DFT results

* SrNdAlO₄ (I4mm, No. 107), (001) slab: r²SCAN (remark: may be polar) E_surf 1.18 J m-2
* Cu2AsS3 (Cmc21), (010) surface: r²SCAN E_surf 0.10 J m-2